Simulation summary

[HSE06 hybrid DFT] RbCoOsP2 [No. 119]: calculated E_g^SOC = 0.00 eV
[r2SCAN meta-GGA] ScTa6C3S6 [C2/m]: calculated E_g^SOC = 0.00 eV
[HSE06 hybrid DFT] Au4SnSb2 [No. 15]: calculated E_g^SOC = 0.00 eV
[r2SCAN meta-GGA] Y2IrAl7Ge4 [P-421m]: calculated E_g^SOC = 0.00 eV
[HSE06 hybrid DFT] CuGeAsTe [No. 160]: calculated E_g^SOC = 0.00 eV
[r2SCAN+rVV10] La6SbAs2Te3 [No. 12]: calculated E_g^SOC = 0.00 eV
[r2SCAN+rVV10] La4Ag3Sb8 [No. 121]: calculated E_g^SOC = 0.00 eV
[r2SCAN meta-GGA] Y2PtSi2 [C2/m]: calculated E_g^SOC = 0.00 eV
[r2SCAN+rVV10] Ti2IrTe6 [No. 12]: calculated E_g^SOC = 0.00 eV
[r2SCAN meta-GGA] Sc4IrAu3 [P4/mmm]: calculated E_g^SOC = 0.00 eV
[r2SCAN meta-GGA] CaIrN [No. 131]: calculated E_g^SOC = 0.00 eV
[HSE06 hybrid DFT] Pd5Ag2Te [No. 107]: calculated E_g^SOC = 0.00 eV
[r2SCAN+rVV10] RbEuHgSe3 [No. 63]: calculated E_g^SOC = 0.00 eV
[HSE06 hybrid DFT] BiPtSe [No. 198]: calculated E_g^SOC = 0.00 eV; vs expt.: BiPtSe (pyrite type): band gap = 0 eV (a metal, no gap)
[r2SCAN meta-GGA] ScHf2P3 [No. 62]: calculated E_g^SOC = 0.00 eV
[HSE06 hybrid DFT] PdTi3Te6 [No. 148]: calculated E_g^SOC = 0.00 eV
[r2SCAN meta-GGA] TaZnGa [Amm2]: calculated E_g^SOC = 0.00 eV
[r2SCAN meta-GGA] Zr3Ir2In3 [No. 189]: calculated E_g^SOC = 0.00 eV
[HSE06 hybrid DFT] Sb4O6I [C2/m]: calculated E_g^SOC = 0.00 eV
[r2SCAN meta-GGA] Sr2NiIrGa4 [Amm2]: calculated E_g^SOC = 0.00 eV
[r2SCAN meta-GGA] CrMnIrAl [No. 216]: calculated E_g^SOC = 0.00 eV
[r2SCAN meta-GGA] Y6SnAs2S3 [No. 12]: calculated E_g^SOC = 0.00 eV
[r2SCAN+rVV10] Ag3PbCl8 [No. 8]: calculated E_g^SOC = 0.00 eV
[r2SCAN meta-GGA] SrCaAu2Al2 [P-3m1]: calculated E_g^SOC = 0.00 eV